DFT results

We ran r2SCAN meta-GGA on monoclinic RbBa2Pt8 [Cm] and found that its net moment is 0.0 μB per atom.
When Na2CdSe2 [Ibam] is calculated with r2SCAN+rVV10, the net moment is 0.0 μB per atom.
We ran r2SCAN meta-GGA on orthorhombic VWSn [Cmcm] and found that its net moment is 0.4 μB per atom.
We ran HSE06 hybrid DFT on tetragonal LiIn4Al3As6Te2 [P-4m2] and found that its calculated least direct gap is 1.48 eV and its calculated band gap with spin-orbit coupling is 1.33 eV.
When CdGeAs2 (I-42d) is measured, the band gap is 0.53 eV. We ran r2SCAN meta-GGA on orthorhombic cadmium germanium arsenide (CdGeAs2) [Pna21] and found that its calculated band gap is 0.2 eV.
When a monoclinic Au2TiWO6(20-1) slab [C2] (on: cation) is calculated with r2SCAN+U (remark: with the H2O split), the adsorption energy of H2O on a metal or metalloid ion is -1.50 eV and the adsorption energy of H2O on a metal or metalloid ion less that of NH3 is -0.04 eV.
When trigonal TcGaAl [P3212] is calculated with r2SCAN+rVV10, the energy of formation is -0.4 eV per atom.
When trigonal WONH [P3m1] is calculated with r2SCAN+rVV10, the volume is 9 Å³ per atom.
When P substituting for S (P_S) in trigonal Li6Hg3Al4SiS14 [P3] is calculated with the study of a defect (r2SCAN, against HSE06's band edges), the defect's formation energy in mid-gap, under the growth that favours it is 0.93 eV.
When triclinic Mg4CoV3P16O48 [P1] is calculated with r2SCAN+U, the energy of formation is -2.5 eV per atom.
We ran r2SCAN meta-GGA on hexagonal GaTi4N3 [P63/mmc] and found that its shear modulus is 158 GPa and its Young's modulus is 381 GPa.
When Ag12RuO4(PO4)3 [F23] is calculated with r2SCAN meta-GGA (remark: the magnetic order is undecided), the net moment is 0.0 μB per atom.
We ran r2SCAN meta-GGA on an orthorhombic PdAgAu(001) slab [Imm2] and found that its surface energy is 1.3 J/m².
When tetragonal Sr2NiO3 [P42/mmc] is calculated with r2SCAN meta-GGA, the bulk modulus is 118 GPa.
When monoclinic BiMg16Sb7N24 [Pm] is calculated with r2SCANh, the calculated band gap is 2.5 eV.
When orthorhombic W4BeB4 [Cmcm] is calculated with a learned potential, on a structure that the potential relaxed and DFT didn't, the volume by a learned potential, on a structure that it relaxed and DFT didn't is 9.94 Å³ per atom, the formation energy by a learned potential, on a structure that it relaxed and DFT didn't is -0.291 eV per atom and the energy above rivals by a learned potential, on a structure that it relaxed and DFT didn't is 46 meV per atom.
When orthorhombic Ti4WC4N [Cmcm] is calculated with r2SCAN meta-GGA, the energy of formation is -1.0 eV per atom.
We ran r2SCAN+rVV10 on HfTiHSe [P4/nmm] and found that its net moment is 0.0 μB per atom.
When LiGdGe30Te24Se8 [Cm] is calculated with r2SCAN+rVV10, the bulk modulus is 39 GPa.
When triclinic KNaSi4O9 [P-1] is calculated with r2SCAN meta-GGA, the net moment is 0.0 μB per atom.
When monoclinic Ca3Y2SiS4 [C2/m] is calculated with HSE06 hybrid DFT, the calculated least direct gap is 0.74 eV and the calculated band gap with spin-orbit coupling is 0.67 eV.
We ran r2SCAN meta-GGA on hexagonal Co6NbTe3 [P63/m] and found that its energy of formation is 0.1 eV per atom.
When BiNb18Sb10Te31 [P3m1] is calculated with r2SCAN+rVV10, the calculated band gap is 0.0 eV.
When tetragonal CdZn2BeTe4 [I-42m] is calculated with HSE06 hybrid DFT, the calculated band gap is 2.5 eV.